Calculated properties

Q: What does r²SCAN give for InGaBP3 (P63mc) (-1% biaxial strain in the (0001) plane)?
A: The strain perpendicular to the (0001) plane is 0.344 %.

Task: estimate the r²SCAN result for rhombohedral In4PSb3 (No. 160) ((0001) plane strained biaxially by -1.5%).
Answer: strain perpendicular to the (0001) plane 0.892 %

Task: estimate the r²SCAN result for hexagonal MgBaPH (No. 186) ((0001) plane strained biaxially by -1%).
Answer: strain perpendicular to the (0001) plane 0.667 %

Task: estimate the r²SCAN+D3(BJ) result for Pt3SeS3Te2 (P3m1) (+1.2% biaxial strain in the (0001) plane).
Answer: strain perpendicular to the (0001) plane -2.376 %